- Si-rich a-SiN:H (13% H) containing one added Mg atom, 0 charge state, average over supercells: r2SCAN (remark: not checked against measurements; the glass is a bond-switching model; a lower path may be missing) barrier for 10 Å migration out of its deepest site 2.93 eV
- excess Cu atom in non-crystalline TiO₂, +2 charge state, average over supercells: HSE06 on r2SCAN geometries (remark: not checked against measurements; a learned potential made the glass; a lower path may be missing) barrier for 10 Å migration out of its deepest site 1.91 eV
- added copper atom in amorphous SiO₂ with OH/Si = 1/6, +1 charge state, average over supercells: r2SCAN+rVV10 on r2SCAN geometries (remark: not checked against measurements; the glass is a bond-switching model) barrier for 10 Å migration out of its deepest site 0.96 eV
- excess K atom in non-crystalline Nb₂O₅, +1 charge state, average over supercells: DD-PBE0 on r2SCAN geometries (remark: not checked against measurements; a learned potential made the glass) barrier for 10 Å migration out of its deepest site 2.47 eV
- excess K atom in non-crystalline Al₂O₃, +1 charge state, average over supercells: PBEsol on r2SCAN geometries (remark: not checked against measurements; a learned potential made the glass; a lower path may be missing) barrier for 10 Å migration out of its deepest site 3.72 eV
- an extra In atom in amorphous SiBCN with 8% H, charge +1, mean over cells: r2SCAN (remark: not checked against measurements; the glass is a bond-switching model; the guest binds to a flaw of the glass in some cells) barrier for 10 Å migration out of its deepest site 1.79 eV
- extra Cu atom in porous organosilicate dielectric (SiCOH) with 2 CH3 : 3 Si, 0 charge state, average over supercells: PBEsol on r2SCAN geometries (remark: not checked against measurements; the glass is a bond-switching model) barrier for 10 Å migration out of its deepest site 0.23 eV
- extra ruthenium atom in organosilicate glass (SiCOH) in which every Si bears one methyl group, 0 charge state, average over supercells: DD-PBE0 on r2SCAN geometries (remark: not checked against measurements; the glass is a bond-switching model; an electronic state is unsure; a saddle is unconfirmed; a lower path may be missing) barrier for 10 Å migration out of its deepest site 3.30 eV